(100) surface of silicon, initially bare with p(2×2) buckled dimers, after addition of 10.2 chlorine atoms per square nanometer, one impact of a neutral 25 eV Kr atom, impinging along the normal, aimed 0.1 Å from the highest Si, with the line 1.85 Å from an Cl atom 1.0 Å over the top and 0.10 Å from an Si atom in the top level, surface at 0 K; r²SCAN molecular dynamics (remark: one trajectory, not a mean); kinetic energy of all atoms neither sputtered nor reflected at the end of the run (779 fs) 3.64 eV; ΔE$_{pot}$(t$_{end}$ = 779 fs) 7.42 eV; energy lost to the surrounding solid (modeled as damping) by the end of the simulation at 779 fs 11.67 eV
p(2×2) buckled-dimer model of the bare Si$_{0.5}$Ge$_{0.5}$(100) surface, one impact of a neutral 50 eV Ar atom, incident along the normal, aimed at a point 0.1 Å from the highest atom, which is Ge, on a line that passes 0.09 Å from Ge at the top and 1.84 Å from Ge 1.7 Å below the top, slab at 0 K; r²SCAN molecular dynamics (remark: the slab is thin for this impact; one trajectory, not a mean); kinetic energy of all atoms neither sputtered nor reflected at the end of the run (466 fs) 3.49 eV; ΔE$_{pot}$(t$_{end}$ = 466 fs) 12.93 eV; energy lost to the surrounding solid (modeled as damping) by the end of the simulation at 466 fs 21.39 eV